formula & space group & system & functional & remark & formation energy (EF = Eg/2) [eV] \\
\hline
K2GeF6 & P-3m1, #164 & As(Ge) defect, in the growth limit that most favours this defect & r2SCAN with HSE06 band edges & further charges may be stable & -0.38 \\
Cu2HgSnTe2Se2 & C2, #5 & V(Se) defect, in the growth limit that most favours this defect & r2SCAN+rVV10 with HSE06 band edges & - & 0.90 \\
diamond cubic Si & Fd-3m & interstitial Cr, in the growth that favours it most & r2SCAN with HSE06 band edges & - & 2.37 \\
CaAl2SiO6 & Cc, #9 & V(Ca) defect, in the growth limit that most favours this defect & r2SCAN with HSE06 band edges & - & 0.41 \\